formula  space group  system  method  remark  hole eff. mass (directional harmonic avg.) [m0]
C₆N₆S₃  P2₁/m  -  r2SCAN+D3(BJ)  doubtful  3.734
osmium(VIII) oxide  I4̄2m  -  rev-vdW-DF2  doubtful  4.596
BeSe  P63/mmc  -  PBEsol  -  0.382
W₃MoO₁₂  I4mm  at 3 gigapascals  r²SCAN  doubtful  1.601
carbon dioxide  Pbcn  at 4 gigapascals  rVV10  doubtful  2.184
C10H24Cu2N4O8  P-1  -  r2SCAN+D3(BJ)  not the ground state; doubtful  3.447
CsAg₂Br₃  Cmcm  -  rSCAN  -  1.181
Ga2S3  Cm  +0.8% uniaxial strain along [001]  LMBJ  doubtful  1.368
Sr₂LuBiO₆  C2/m  +0.8% isotropic strain within the (010) plane  PBEsol  doubtful  1.305
Pb₂ScBiO₆  R3̄  -  r²SCAN  doubtful  1.601
GaAl7P2As6  Pm  -2% biaxial strain in the (100) plane  LDA  -  0.255
C₂HgN₂  I4̄2d  +4.5% shear, axes [110] and [001]  optB88-vdW  -  2.157